According to DFT-PBEsol, HfV$_3$CN$_2$ [Imm2, orthorhombic] has an elastic Debye temperature θ$_D$ of 629.5 K.
According to DFT-PBEsol, LaHgHfSb$_3$ [P2$_1$/m, monoclinic] has an elastic Debye temperature θ$_D$ of 192.0 K.
According to SOGGA, KNaZn$_2$Sb$_2$ [P-3m1, trigonal] has an elastic Debye temperature θ$_D$ of 234.7 K.
According to DFT-PBEsol, InCdGaF$_6$ [P312, trigonal] has an elastic Debye temperature θ$_D$ of 198.0 K.
According to DFT-r2SCAN, MgHgSi$_2$Sb$_4$ [I-4, tetragonal] has an elastic Debye temperature θ$_D$ of 229.4 K.
At the DFT (LDA) level, CuAgBi$_2$O$_4$ [C2/m, monoclinic] shows an elastic Debye temperature θ$_D$ of 204.2 K.
At the DFT-PBEsol level, LuAgF4 [P4/mmm] shows an elastic Debye temperature θ$_D$ of 288.4 K.
At the DFT-PBEsol level, PbCdSnS$_3$ [P3m1, trigonal] shows an elastic Debye temperature θ$_D$ of 238.4 K.
According to DFT-PBEsol, PdIn$_2$ [P4/mmm, tetragonal] has an elastic Debye temperature θ$_D$ of 197.5 K.
At the DFT-PBEsol level, TiPtCu$_2$ [Cmcm, orthorhombic] shows an elastic Debye temperature θ$_D$ of 316.9 K.
According to DFT-PBEsol, Ca2HfZrSb4 [P2/m] has an elastic Debye temperature θ$_D$ of 245.3 K.
At the HISS level, NaZn$_2$AlTe$_4$ [I-42m, tetragonal] shows an elastic Debye temperature θ$_D$ of 190.2 K.
At the DFT-PBEsol level, SrLaAgCu [F-43m, cubic] shows an elastic Debye temperature θ$_D$ of 204.3 K.
According to DFT-HSE06, KBiF4 [I41/amd] has an elastic Debye temperature θ$_D$ of 284.7 K.
At the DFT-PBEsol level, Ba$_4$PC [P2/m, monoclinic] shows an elastic Debye temperature θ$_D$ of 104.3 K.
At the DFT-PBEsol level, FrCuS [Cmcm, orthorhombic] shows an elastic Debye temperature θ$_D$ of 114.0 K.
According to MACE-MPA-0 (machine-learned potential), strontium superoxide [C2/c, monoclinic] (remark: doubtful: it relaxed to a cell whose proportions differ from the given one's by over 8%) has an elastic Debye temperature θ$_D$ of 302.4 K.
According to BEEF-vdW, Ag$_2$HgSiSSe$_3$ [Cm, monoclinic] has an elastic Debye temperature θ$_D$ of 150.0 K.
At the DFT-PBEsol level, CaAs$_2$N$_4$ [Cc, monoclinic] shows an elastic Debye temperature θ$_D$ of 423.9 K.
At the PET-MAD-S 1.6 (machine-learned potential) level, In$_3$AlSbPAs$_2$ [Cm, monoclinic] shows an elastic Debye temperature θ$_D$ of 257.6 K.
At the DFT-PBEsol level, CsNaZnS$_2$ [I-4m2, tetragonal] shows an elastic Debye temperature θ$_D$ of 227.4 K.
At the DFT-PBEsol level, RhNiZn$_2$ [P4/mmm, tetragonal] shows an elastic Debye temperature θ$_D$ of 407.6 K.
At the DFT-PBEsol level, AuIrS$_2$ [R-3m, rhombohedral] shows an elastic Debye temperature θ$_D$ of 248.7 K.
At the PET-OMat-S (machine-learned potential) level, B4PAsSb2 [Pmm2] shows an elastic Debye temperature θ$_D$ of 560.9 K.
According to DFT-PBEsol, NaLiIn2Te4 [I-4] has an elastic Debye temperature θ$_D$ of 125.9 K.
According to DFT-PBEsol, Na2HgSiS3Se [Cm] has an elastic Debye temperature θ$_D$ of 205.3 K.
At the DFT-PBEsol level, K2 O5 S1 Se1 [P1] shows an elastic Debye temperature θ$_D$ of 212.6 K.
At the PET-OMat-S (machine-learned potential) level, ScPdAs [Pnma, orthorhombic] shows an elastic Debye temperature θ$_D$ of 352.8 K.
According to DFT-PBEsol, TiSn$_3$S$_8$ [R-3m, rhombohedral] has an elastic Debye temperature θ$_D$ of 292.2 K.
At the DFT-HSE06 level, La$_2$HfZrGe$_2$ [Immm, orthorhombic] shows an elastic Debye temperature θ$_D$ of 186.8 K.
According to GFN1-xTB (tight binding), SnSi$_2$Ge$_3$ [Cm, monoclinic] has an elastic Debye temperature θ$_D$ of 318.6 K.
At the DFT-PBEsol level, K$_4$AgCl$_5$ [R-3m, rhombohedral] shows an elastic Debye temperature θ$_D$ of 170.3 K.